r2SCAN run on pentatitanium trisilicide (Ti₅Si₃) in P6₃/mcm, vacancy-mediated Os diffusion, substitutional on the Ti site, paired with V_Ti finished: magnetic moment of Os at the transition state = 0.11 μB, saddle-point relaxation volume = -6.0 Å³, shortest Os-Si interatomic distance at the saddle point = 2.37 angstrom, shortest Os-Ti interatomic distance at the saddle point = 2.83 angstrom